Simulation summary

When V3MoO6 (space group R32) is calculated with r2SCAN meta-GGA (remark: the magnetic order is undecided), the magnetic moment is 0.40 μB per atom. When CdGe2O5 (space group #2) is calculated with r2SCAN meta-GGA, the formation energy is -1.71 eV per atom. When Ba2ZrS4 (space group I4/mmm) is calculated with HSE06 hybrid DFT, the complexity factor of the electrons in HSE06 is 5.7, the electron mass in HSE06, in the lightest direction is 0.20 mₑ, the least vertical distance from the electrons' band to the next, near its edge, in HSE06 is 0.99 eV, the assured complexity factor of the electrons in HSE06 is 4.5, the assured density-of-states mass of the electrons in HSE06 is 0.80 mₑ and the least vertical distance from the electrons' band to the next, near its edge, in HSE06, up to 5 eV is 0.99 eV. We ran r2SCAN, for the best-conducting or the mean polarisation on Li6Sr5 (space group #65) and found that its energy of the lowest plasmon for the best-conducting or the mean polarisation is 6.04 eV. When Mg3MoN4 (space group #31) is calculated with HSE06 hybrid DFT, the lattice thermal conductivity along a at 300 K by the Boltzmann equation in HSE06 is 40.03 W/(m K), the lattice thermal conductivity along b at 300 K by the Boltzmann equation in HSE06 is 33.08 W/(m K), the lattice thermal conductivity along c at 300 K by the Boltzmann equation in HSE06 is 41.66 W/(m K), the free path beyond which half of the heat is carried at 300 K by the Boltzmann equation in HSE06 is 147.0 nm, the mean lattice thermal conductivity with one isotope of each element at 300 K by the Boltzmann equation in HSE06 is 41.02 W/(m K) and the share of the heat-carrying phonons' scattering that is by four-phonon collisions at 300 K by the Boltzmann equation in HSE06 is 2.4 %. When the Ti3SiN(131) surface (space group #63) is calculated with r2SCAN meta-GGA, the surface energy is 2.27 J/m². When the (101) surface of GaAl2N3 (space group Cm) is calculated with r2SCAN meta-GGA, the surface energy is 2.23 J/m². When the (010) surface of BaRh2Si9 (space group C2/c) is calculated with r2SCAN meta-GGA, the work function is 4.41 eV.